Simulation summary

monoclinic ordered Ge$_{0.25}$Si$_{0.75}$O$_2$ [P2/m, No. 10], substitutional F on the O site (site 3 of 4), substituted fraction x = 1/32 by DFT-PBE => calculated widest band gap in the vicinity of the Fermi level 3.147 eV, calculated HOMO-LUMO gap 0.000 eV